First-principles data

Within DFT-HSE06, FeV₁₀ (#12) is found to have a N(E) within ~0.4 eV of EF of 0.846 states/eV per atom.